Computed values

DFT (r2SCAN) run on AlB3NAs3 (space group Pm) finished: D_calc = 4.424 g/cc, avg. NN distance rNN = 1.887 Å, lattice parameter a = 5.090 Å, cell length b = 3.080 Å, lattice parameter c = 7.141 Å, β (conventional cell) = 91.29 deg
DFT (r2SCAN) run on InCu (space group Pmma) finished: D_calc = 8.626 g/cc, avg. NN distance rNN = 2.701 Å, lattice parameter a = 4.359 Å, cell length b = 3.143 Å, lattice parameter c = 5.013 Å, average In-site bond length (12 nearest neighbors) = 2.935 Å
DFT (r2SCAN) run on Co2Ir2Ni (space group Cm) finished: D_calc = 15.08 g/cc, avg. NN distance rNN = 2.543 Å, lattice parameter a = 8.142 Å, cell length b = 3.696 Å, lattice parameter c = 5.762 Å, β (conventional cell) = 134.6 deg
DFT (r2SCAN) run on Sr2Ru4GaGeAs2 (space group Amm2) finished: D_calc = 7.510 g/cc, avg. NN distance rNN = 2.606 Å, lattice parameter a = 6.059 Å, cell length b = 6.066 Å, lattice parameter c = 10.49 Å, Ge–neighbour distance averaged over the 4 closest atoms = 2.418 Å
DFT (r2SCAN) run on BaIr2Sb2 (space group I4/mmm) finished: D_calc = 10.16 g/cc, avg. NN distance rNN = 2.803 Å, lattice parameter a = 4.246 Å, lattice parameter c = 13.88 Å, average Sb-site bond length (4 nearest neighbors) = 2.609 Å
DFT (r2SCAN) run on CaAlLaAg (space group P4mm) finished: D_calc = 4.923 g/cc, avg. NN distance rNN = 3.202 Å, lattice parameter a = 3.685 Å, lattice parameter c = 7.793 Å, average Al-site bond length (14 nearest neighbors) = 3.468 Å
rVV10 run on ClF3 (space group Cmc2_1) finished: D_calc = 2.607 g/cc, avg. NN distance rNN = 1.738 Å, lattice parameter a = 5.316 Å, cell length b = 7.292 Å, lattice parameter c = 6.075 Å, average Cl-site bond length (2 nearest neighbors) = 1.696 Å; vs measured: ClF3 (solid, Pnma): density = 2.53 g/cm³ (153 K)
DFT (r2SCAN) run on Ni2CuSn (space group I4/mmm) finished: D_calc = 9.620 g/cc, avg. NN distance rNN = 2.595 Å, lattice parameter a = 3.862 Å, lattice parameter c = 6.935 Å, average Sn-site bond length (12 nearest neighbors) = 2.640 Å
DFT (r2SCAN) run on Zn3Mg (space group P63/mmc) finished: D_calc = 5.869 g/cc, avg. NN distance rNN = 2.712 Å, lattice parameter a = 5.761 Å, lattice parameter c = 4.341 Å, average Mg-site bond length (12 nearest neighbors) = 2.831 Å
DFT (r2SCAN) run on InGa2B2Bi5 (space group R3m) finished: D_calc = 7.645 g/cc, avg. NN distance rNN = 2.554 Å, lattice parameter a = 4.281 Å, lattice parameter c = 54.23 Å, average distance from the Bi site to the atoms in its nearest-neighbour shell = 2.594 Å
DFT (r2SCAN) run on KRbMg3GeP4 (space group P2) finished: D_calc = 2.592 g/cc, avg. NN distance rNN = 2.680 Å, lattice parameter a = 5.969 Å, cell length b = 5.978 Å, lattice parameter c = 7.620 Å, β (conventional cell) = 111.8 deg
DFT (r2SCAN) run on Hf2TiN (space group P6_3/mmc) finished: D_calc = 10.75 g/cc, avg. NN distance rNN = 2.448 Å, lattice parameter a = 3.156 Å, lattice parameter c = 15.00 Å, average Ti-site bond length (12 nearest neighbors) = 3.095 Å
r2SCAN+D3(BJ) run on Ga2SeS (space group P1) finished: D_calc = 4.494 g/cc, avg. NN distance rNN = 2.364 Å, lattice parameter a = 6.364 Å, cell length b = 6.364 Å, lattice parameter c = 8.189 Å, S–neighbour distance averaged over the 3 closest atoms = 2.338 Å
DFT (r2SCAN) run on TiRhGe (space group P-62m) finished: D_calc = 8.205 g/cc, avg. NN distance rNN = 2.534 Å, lattice parameter a = 6.417 Å, lattice parameter c = 3.803 Å, average Rh-site bond length (4 nearest neighbors) = 2.469 Å
DFT (r2SCAN) run on Sn4SSeTe2 (space group Pmm2) finished: D_calc = 5.890 g/cc, avg. NN distance rNN = 2.918 Å, lattice parameter a = 4.306 Å, cell length b = 6.202 Å, lattice parameter c = 8.878 Å, average Sn-site bond length (6 nearest neighbors) = 3.104 Å
DFT (r2SCAN) run on Mg4Bi2O (space group I4/mmm) finished: D_calc = 6.210 g/cc, avg. NN distance rNN = 2.421 Å, lattice parameter a = 4.405 Å, lattice parameter c = 14.64 Å, average distance from the Mg site to the atoms in its nearest-neighbour shell = 2.200 Å
DFT (r2SCAN) run on ordered Mg0.75Zn0.25O (space group I-42m) finished: D_calc = 3.554 g/cc, avg. NN distance rNN = 1.969 Å, lattice parameter a = 4.556 Å, lattice parameter c = 9.108 Å, average Mg-site bond length (4 nearest neighbors) = 1.966 Å
DFT (r2SCAN) run on In4GaAs4P (space group Imm2) finished: D_calc = 5.348 g/cc, avg. NN distance rNN = 2.546 Å, lattice parameter a = 4.216 Å, cell length b = 21.20 Å, lattice parameter c = 5.974 Å, Ga–neighbour distance averaged over the 4 closest atoms = 2.463 Å
DFT (r2SCAN) run on ZnPbSn2S2Se2 (space group P2/m) finished: D_calc = 6.121 g/cc, avg. NN distance rNN = 2.702 Å, lattice parameter a = 6.964 Å, cell length b = 4.203 Å, lattice parameter c = 7.091 Å, β (conventional cell) = 106.9 deg
DFT (r2SCAN) run on Sr2Ag8ZnHg (space group P-6m2) finished: D_calc = 8.310 g/cc, avg. NN distance rNN = 2.867 Å, lattice parameter a = 5.766 Å, lattice parameter c = 9.051 Å, Zn–neighbour distance averaged over the 6 closest atoms = 2.752 Å, Hg–neighbour distance averaged over the 6 closest atoms = 2.862 Å
hybrid DFT (HSE06) run on Fr2CuAgTiSe4 (space group C222) finished: D_calc = 5.857 g/cc, avg. NN distance rNN = 2.737 Å, lattice parameter a = 6.325 Å, cell length b = 14.71 Å, lattice parameter c = 5.981 Å, average Se-site bond length (3 nearest neighbors) = 2.527 Å
DFT (r2SCAN) run on SrCaPt2Ga4 (space group Amm2) finished: D_calc = 8.048 g/cc, avg. NN distance rNN = 2.680 Å, lattice parameter a = 7.256 Å, cell length b = 4.200 Å, lattice parameter c = 10.79 Å, average Ca-site bond length (13 nearest neighbors) = 3.288 Å
DFT (r2SCAN) run on L12 TiNi3 (space group Pm-3m) finished: D_calc = 8.160 g/cc, avg. NN distance rNN = 2.526 Å, lattice parameter a = 3.572 Å, average Ni-site bond length (12 nearest neighbors) = 2.526 Å
DFT (PBEsol) run on LaNiSn (space group P63/mmc) finished: D_calc = 7.655 g/cc, avg. NN distance rNN = 2.822 Å, lattice parameter a = 4.516 Å, lattice parameter c = 7.770 Å, average Sn-site bond length (3 nearest neighbors) = 2.607 Å